{"compound": "3C-SiC", "space_group": "F-43m", "system": "Pd on C's site, charge +2", "method": "r2SCAN + T-matrix", "remark": "not checked against measurements; the defect's scattering is probably a little low; a charged defect's resonance can depend on the cell's size", "lowest resonant phonon-scattering frequency (sharp or broad, from the scattering phase shifts) [THz]": 2.7}